Computed values

crystal & system & functional & remark & zinc 2p core-level binding energy minus its mean value in the film without defects [eV] \\
\hline
amorphous InGaZnO4 (cooled at 3 K/ps) & Zn atom (with a share of the trapped electrons; neighbours O at 1.96, 2.07 and 2.16 Å; nearest metal Ga at 2.42 Å; 1.78 Å from the defect) at an O vacancy with one H 2.2 Å away (charge -1; as H on metal; the missing O was bonded to 1 In, 1 Ga and 2 Zn; the metals nearest to the vacant site are Ga at 1.7 Å, Zn at 1.8 Å, Zn at 2.3 Å, In at 2.4 Å and Zn at 2.9 Å) & r²SCAN ΔSCF & not checked against measurements; a learned potential made the glass; metals trap two of the electrons, and in HSE06 such forms are almost never as stable as charge +1; without the cell's charged background, about 0.2 eV higher per unit of positive charge & 0.00 \\